Computed values

In the lab, Ag (Fm-3m) shows a mean surface energy of 1.13 J/m² (solid-vapor). According to PET-OMAD-S (machine-learned potential), a (0001)-oriented hcp elemental silver surface (12.1 Å film) has a surface energy per unit area of 0.97 J m⁻².
According to PBEsol, a (001)-oriented epsilon-bismuth trioxide surface in Pccn (5.6 Å film) has a surface energy per unit area of 0.83 J m⁻².
At the r²SCAN level, AlB2N4Sc in P3m1 shows a hole conductivity effective mass (directional harmonic mean) of 0.819 m_e.
At the PBE level, a Zr_Ce center in ceria (cerium(IV) oxide) in Fm-3m (1 in 8) shows a substitutional energy of 0.65 eV.
According to LDA, a (11-20) slab of lead tin telluride (PbSnTe2) in R-3m (6.7 Å film) has a surface energy per unit area of 0.57 J m⁻².
According to PBEsol, a (11-20)-oriented Ge3SSeTe surface in P3m1 (4.0 Å film) has a valence band maximum below the vacuum level of 4.90 eV.
According to HSE06+D3(BJ), Ca6N2AsP in Pmn21 has a calculated VBM–CBM gap of 1.92 eV.
At the r²SCAN level, an O_N center (next to 3 In and 3 Sc) in indium scandium aluminum nitride (InScAlN3) in P3m1 (8.33% O) shows a length of lattice vector a of 3.118 Å, a cell length c of 7.700 Å, a mean distance between the dopant and its 6 nearest neighbours of 2.287 Å and a relative change in volume per atom of -0.016 %.
According to PET-OMat-S (machine-learned potential), a V_Li× center (10-fold site) in Li5N2ScTe in P4/mmm (36-atom cell, from the pure elements) has an E_form of 2.36 eV.
According to MACE-MPA-0 (machine-learned potential), a (100)-oriented Ge4S3Se5 surface in C2 (5.1 Å film) has a surface energy per unit area of 0.31 J m⁻².
At the PET-OMat-S (machine-learned potential) level, nickel tin antimonide (NiSnSb2) in R3m shows a frequency of the lowest Γ-point optical mode (negative values denote imaginary frequencies) of 28.28 cm-1.
According to HSE06@PBE, yttrium indium nitride (YInN2) in P4/nmm has a calculated VBM–CBM gap of 1.70 eV.
According to SevenNet-0 (machine-learned potential), a Cd_In center in As2Ga2InP in P3m1 (1 in 4) has a substitutional energy of 0.39 eV.
At the PBEsol level, a N_i× center in beta-silicon nitride (28-atom cell) shows a net spin magnetic moment per cell of 1 μB and a maximum atom-resolved spin moment of 0.197 μB.
At the PBE+D3(BJ) level, Bi4O4Br3Cl in I4mm shows a hole conductivity effective mass (directional harmonic mean) of 1.107 m_e, a modulus of rigidity (Hill average) of 26.65 GPa, an E_Hill of 66.04 GPa, a frequency of the highest optical mode at Γ in the computed cell of 477.1 cm-1, a BiOBr–BiOCl mixing energy (P4/nmm endmembers as reference) of 2.951 meV/atom and a Hill-averaged Poisson ratio of 0.239.
According to revPBE, a (010) slab of YNbO4 (yttrium niobate) in P2/c (10.8 Å film) has an electron affinity (EA) of 3.66 eV.